DFT results

HSE06 hybrid DFT predicts that corundum-type Ta2Mg4O9 (wavelength: 653) has a HSE06 refractive index at 653 nm of 1.89 and a double refraction at 653 nm calculated from HSE06 hybrid-functional bands of 0.054.